First-principles data

Formula & Symmetry & System & Method & Result \\
\hline
Pt4CoV5 & P4/mmm, No. 123 & - & GGA-PBEsol & lowest optical phonon at the zone centre (negative if imaginary) 52.26 cm⁻¹ \\
MgV6P4 & P-6m2 & C substituting for P (6-fold site), 1 in 12 & GGA-PBEsol & density of states within about 0.4 eV of the Fermi level 0.786 states/eV per atom \\